Computed values

Task: estimate the HSE12s+SOC result for monoclinic ZrTi<sub>2</sub>Nb<sub>6</sub>(100) surface (C2/m, no. 12) (9.6 Å film).
Answer: work function 3.54 eV